DFT results

| formula | symmetry | case | functional | result |
|---|---|---|---|---|
| Ca3Ta2O8 | I41/a | - | Boltzmann equation in r²SCAN | share of the lattice thermal conductivity that is tunnelling between modes at 300 K by the Boltzmann equation in r2SCAN 35.66 %; mean width of the phonons, as a share of their frequency, in r2SCAN at 300 K 3.5 % |
| Gd2ZrO5 | Cmcm | - | HSE06, on the structure from r²SCAN, of the electrons alone, at long wavelengths | birefringence 0.046; refractive index 1.882 |
| ordered Mg0.5Hg0.5Te | I-42d | - | r²SCAN+rVV10 | bulk modulus 41 GPa |
| zincblende magnesium selenide | - | - | r2SCAN | electron mass in the lightest direction 0.22 mₑ; electron mass in the heaviest direction 0.22 mₑ; electrons' distance to the next band at their edge 4.46 eV; electrons' least distance to the next band, among the states near their edge 4.29 eV; distance from the electrons' edge to the other spin's 0.00 eV; hole mass in the lightest direction 1.31 mₑ |
| Ni5ZnAl2 | Pbam | - | r²SCAN+rVV10 | bulk modulus 194 GPa |
| RaGeO3 | R-3m | - | r2SCAN | lattice thermal conductivity along a at 300 K by the Boltzmann equation in r2SCAN 4.08 W/(m K); lattice thermal conductivity along b at 300 K by the Boltzmann equation in r2SCAN 4.08 W/(m K); lattice thermal conductivity along c at 300 K by the Boltzmann equation in r2SCAN 4.76 W/(m K); free path beyond which half of the heat is carried at 300 K by the Boltzmann equation in r2SCAN 56.0 nm; mean lattice thermal conductivity with one isotope of each element at 300 K by the Boltzmann equation in r2SCAN 4.32 W/(m K); share of the heat-carrying phonons' scattering that is by four-phonon collisions at 300 K by the Boltzmann equation in r2SCAN 5.4 % |
| ordered ZnTe0.5S0.5 | Cm | - | r²SCAN+rVV10 | volume 23.4 Å³ per atom |
| BaSi4O9 | P-6c2 | temperature: 300 | Boltzmann equation in PET-MAD, on a structure that the potential relaxed and DFT didn't | share of the lattice thermal conductivity that is tunnelling between modes at 300 K by the Boltzmann equation in a learned potential 11.00 %; share of the heat-carrying phonons' scattering that is by four-phonon collisions at 300 K by the Boltzmann equation in a learned potential 4.0 %; free path beyond which half of the heat is carried at 300 K by the Boltzmann equation in a learned potential 10.1 nm; lattice thermal conductivity along a at 300 K by the Boltzmann equation in a learned potential 3.57 W/(m K); lattice thermal conductivity along b at 300 K by the Boltzmann equation in a learned potential 3.57 W/(m K); lattice thermal conductivity along c at 300 K by the Boltzmann equation in a learned potential 8.59 W/(m K) |